## decomposition of adsorbed C5H5 to adsorbed cyclo[CCHCHCHCH] and adsorbed H over Al/Ni-terminated NiAl(110)
rev-vdW-DF2 results
remark: this method missed its lab check; the barrier may be too low, as DFT didn't follow the whole path
activation barrier from the adsorbed reactant: 1.06 eV

## BH2⁻ + F dissociation channel of electron attachment to an isolated BH2F molecule
r²SCAN-D4//ωB97X-D3(BJ) results
remark: not checked against measurements; a ground state's spin is unsure
thermochemical threshold energy at 0 K: 6.63 eV

## t-ZrO2 (001) slab in vacuum (P42/nmc, 6 cation layers), indexed in a 3.6 × 3.6 × 5.2 Å basis, double-sided HF adsorption, 2 per side per 26 Å² cell
LDA on r²SCAN+rVV10 geometries results
remark: not checked against measurements
energy of the crystal that it was cut from relative to the bulk monoclinic (P21/c) phase: 54.7 meV per cation

## a-ZrO2 between two TiN(001) contacts (5.2 extra O/nm²), O atom (bonded to 3 Zr at 2.02 to 2.16 Å; 3.9 Å into the amorphous ZrO2 from the electrode's outer plane) in a stack
r²SCAN ΔSCF results
remark: atoms' shifts narrowly missed their lab check; one small model of the interface; the oxide's binding energies are probably too high
core-level O 1s binding energy (from the Fermi level, calibrated to one measured line): 529.92 eV

## orthorhombic TiIrSi (Pnma, No. 62), geometry optimized at the r²SCAN level, axis convention b < a < c
HSE06 + Boltzmann transport with a constant mean free path results
remark: not checked against measurements
transverse orbital magnetoresistance Δρ/ρ (averaged over three axes, with field times mean free path at 100 T nm): 0.83 %
transverse orbital magnetoresistance Δρ/ρ (averaged over three axes, with field times mean free path at 1000 T nm): 33 %
longitudinal orbital magnetoresistance Δρ/ρ (averaged over three axes, with field times mean free path at 100 T nm): 0.61 %
longitudinal orbital magnetoresistance Δρ/ρ (averaged over three axes, with field times mean free path at 1000 T nm): 20 %

## amorphous InGaZnO4 (cooled at 270 K/ps), O atom (neighbours Zn at 1.86 Å (which has 3 O), Ga at 1.92 Å (4 O), Zn at 2.14 Å (5 O), In at 2.27 Å (5 O); 3.47 Å from the defect) at an O vacancy (charge +2; the missing O was bonded to 1 In and 2 Zn; nearest metals Zn at 2.6 Å, Zn at 2.7 Å, In at 3.1 Å, Zn at 3.5 Å and Ga at 3.6 Å)
LAK on r²SCAN geometries results
remark: such values missed their lab check; a learned potential made the glass; includes a lasting rearrangement of the glass
quadrupole coupling C_Q of ¹⁷O: 2.92 MHz
field-gradient asymmetry η: 0.36

## amorphous HfSiO4, reaction Hf-O + H2O → Hf-OH + H-O of one molecule with one Hf-O bond, at one 2.1 Å bond picked for a low transition state, with the attacked Hf bonded to 5 O, and the leaving O to 3 Hf at angles of 97° and 108° to the bond, at the transition state
r²SCAN+rVV10 results
remark: a learned potential made the glass; the attacked bond doesn't fully break
imaginary wavenumber with the rest of the glass held still: 416 cm-1
distance from the attacked Hf to the leaving O: 2.62 Å
distance from the attacked Hf to the molecule's O: 2.05 Å
distance from the molecule's O to the transferred H: 1.23 Å
distance from the leaving O to the transferred H: 1.17 Å

## otherwise Cl-passivated Si(001)-2×1 surface, reaction Ge2H6(g) → GeH3* + GeH3* (dissociative adsorption) at the two atoms of one dimer (bare Si and bare Si), 2.36 nm² supercell
HSE06-D3(BJ)//r²SCAN+rVV10 with a ωB97M-V cluster correction results
remark: not checked against measurements
adsorption energy before reaction (negative if bound): -0.86 eV
reaction energy (from the separated reactants to the product): -2.80 eV

## Mo(CH2CHCH2)(CO) adsorbed on the Mo (321) facet
rev-vdW-DF2 results
shortest bond from adsorbate Mo to surface Mo: 2.63 Å
shortest bond from adsorbate C to surface Mo: 2.15 Å
shortest bond from adsorbate O to surface Mo: 2.13 Å
longest Mo-C bond length within the adsorbate: 2.47 Å
longest C-C bond length within the adsorbate: 1.48 Å
C-O bond length within the adsorbate: 1.42 Å

## layered hexagonal GaN (constrained planar) with 50% of the cations replaced by Sc in complete columns along the c axis, Ga24Sc24N48 cell at its equilibrium lattice parameters
HSE06 on r²SCAN+rVV10 geometries results
remark: not checked against measurements
highest filled level relative to the wurtzite phase's (aligned at the anions): 1.00 eV
lowest empty level relative to the wurtzite phase's (aligned at the anions): -0.45 eV

## Si substituting for Ru at the coincidence interface of RuAl(110) with Si-terminated 3C-SiC(111), most stable site, solute coverage 1 atom per 1.64 nm², 13:20 coincidence cell, 16.1° rotation, SiC strained 0.8% and -1.3%
DFT (r2SCAN) results
remark: an idealized interface, with no sites tried inside the SiC; the host has moments that may be an artifact
Voronoi volume of the Si solute: 14.3 Å³

## the gas-phase ion-pair formation e⁻ + AlCl(NHMe) → AlCl⁻ + NHMe⁺ (rearranged) + e⁻
CCSD(T)//ωB97X-D3(BJ) results
remark: not checked against measurements
thermochemical threshold energy at 0 K: 7.99 eV

## β-Si3N4, substitutional P on the Si site adjacent to a H interstitial defect (P(Si)–H(i)), spin magnetic moments of 0 and 1 μB in charge states 0 and -1, respectively
hybrid DFT (HSE06) results
remark: it has rearranged away from the named sites; one charge is never the lowest (negative U); such energies were too low in their lab check
vertical photoionization energy (electron release from charge -1): 3.33 eV
vertical emission energy if radiative (hole capture at charge -1): 2.44 eV

## amorphous In-Ga-Zn-O (In:Ga:Zn = 1:3:6), O atom (neighbours Ga at 1.86 Å (which has 4 O), Zn at 1.95 Å (4 O), Zn at 2.00 Å (3 O), Zn at 2.24 Å (4 O); 2.69 Å from the defect) at an O vacancy (charge 0; the missing O was bonded to 4 Zn; nearest metals Zn at 1.6 Å, Zn at 1.7 Å, Zn at 1.8 Å, Zn at 1.9 Å and Zn at 2.7 Å)
LAK with a full core hole on r²SCAN geometries results
remark: such values missed their lab check; a learned potential made the glass
shift of the onset of the O K-edge absorption (relative to the same atom without the defect): -0.38 eV
shift of the centroid of the O K-edge absorption (relative to the same atom without the defect): 0.01 eV

## PbF → Pb + F (gas phase)
ωB97M-V//ωB97X-D3(BJ) results
remark: not checked against measurements; an atom's spin-orbit lowering may be too small
bond dissociation energy at 0 K: 4.13 eV

## V_O defect in the Ti3AlC(001)–a-HfO2–Ti3AlC(001) sandwich, in the a-HfO2 dielectric, 5.3 Å from the terminating plane of the electrode at interface 2, first shell of 4 Hf, density per area 7.2×10¹³ cm⁻²
DFT (r2SCAN) results
remark: one site in one model
number of Bader electrons that the electrode gains from the defect: 0.01
shortest distance across the vacancy, Hf-Hf: 3.28 Å